Crystal & Case & Functional & Remark & Si 2p XPS chemical shift from the mean binding energy inside the defect-free silicon [eV] \\
\hline
SiO2 on Si(001) under 1.5% biaxial tension & Si atom (bonded to 1 H at 1.47 Å, 2 O at 1.62 to 1.75 Å and 1 Si at 2.32 Å; bonded to the added H; 0.2 Å into the Si from the interface) at interstitial H (charge +1; 0.4 Å into the amorphous SiO2 from the interface) in a stack & r2SCAN ΔSCF on HSE06 geometries & atoms' shifts narrowly missed their lab check; one small model of the interface; includes a wider rearrangement of the stack; the frozen core made Si's shifts 12% too large in test molecules & 2.78 \\